{"formula": "Pb3HgNbP4", "sg": "P-43m", "case": "at 8 GPa", "xc": "rev-vdW-DF2", "volume [Å³/atom]": 25.5}
{"formula": "aluminum antimonate", "sg": "P3_121", "xc": "MACE-MPA-0 (machine-learned potential)", "volume [Å³/atom]": 15.7}
{"formula": "TiNbO4", "sg": "Cmmm", "case": "uniaxial strain ∥ [001]: +3%", "xc": "PET-OMat-S (machine-learned potential)", "volume [Å³/atom]": 11.6}
{"formula": "Cd6SSe4Te", "sg": "P3m1", "xc": "PBEsol", "volume [Å³/atom]": 28.6}
{"formula": "PbCO4", "sg": "P4/nbm", "xc": "MACE-MPA-0 (machine-learned potential)", "volume [Å³/atom]": 12.4}
{"formula": "InGaP2", "sg": "Pmn2_1", "case": "uniaxial strain ∥ [100]: -2%", "xc": "MACE-MPA-0+D3(BJ) (machine-learned potential)", "volume [Å³/atom]": 22.8}
{"formula": "TiSnSi2O8", "sg": "P3", "case": "P3-ordered, unlike-pair fraction 50%", "xc": "MACE-MPA-0 (machine-learned potential)", "volume [Å³/atom]": 19.5}
{"formula": "PtCu4", "sg": "Immm", "case": "+1.6% biaxial strain in the (001) plane", "xc": "PBEsol", "volume [Å³/atom]": 12.4}
{"formula": "LiNiO2", "sg": "Fd-3m", "xc": "PET-OMat-S (machine-learned potential)", "volume [Å³/atom]": 8.7}
{"formula": "Ta2N2PCl", "sg": "Pc", "xc": "PBE", "volume [Å³/atom]": 14.5}
{"formula": "PdNi3SiGe3", "sg": "Pm", "case": "uniaxial strain ∥ [100]: +2.4%", "xc": "LDA", "volume [Å³/atom]": 13.3}
{"formula": "CaMnPBr", "sg": "P4/mmm", "xc": "MACE-MPA-0 (machine-learned potential)", "remark": "not the ground state", "volume [Å³/atom]": 23.4}